Calculations on an O atom (bonded to 2 In and 2 Zn; 3.53 Å from the defect) at interstitial H (charge -1; as a hydroxyl; nearest metals Ga at 2.5 Å, In at 2.7 Å, In at 2.9 Å, In at 2.9 Å and Zn at 3.0 Å) in InGaZnO₄ in the amorphous phase with DFT-r2SCAN (remark: such values missed their lab check; a learned potential made the glass; it may ionize in a larger cell; metals trap two of the electrons, and in HSE06 such forms are almost never as stable as charge +1; includes a lasting rearrangement of the glass) yield an electric quadrupole coupling constant C_Q of the O-17 nucleus of 1.88 MHz and a η (EFG) of 0.79.